Crystal  Symmetry  Case  Functional  Remark  Result
NbZrGe2Sb2  P4mm  -3% biaxial strain parallel to (001)  DFT (r2SCAN)  without LO-TO splitting  highest optical phonon frequency at Γ 247 1/cm
AuV4C2P  P-6m2  -  DFT (PBEsol)  -  mean atomic volume 11.5 Å3/atom
BiSnBa2O6  Fm-3m  -  MACE-MPA-0 (machine-learned potential)  -  formation enthalpy -2.13 eV atom⁻¹
PdLaSi  P-6m2  -  hybrid DFT (HSE06)  without LO-TO splitting  highest optical phonon frequency at Γ 301 1/cm